Within B3LYP-D4/C-PCM, the first intermediate in the aqueous cleavage of the Ti-N bond of TiF3-NHTi(OH)3 (a cluster model of the oxidised surface of a nitride of Ti) by HO2⁻ (keeping its O-O bond) (3 further explicit waters, etchant at 1 mol/L, a path on which the metal first binds the new group; at this point: with the bond whole and a new group other than water on the metal) is found to have a Ti–N_LG distance (LG: leaving group) of 2.121 Å.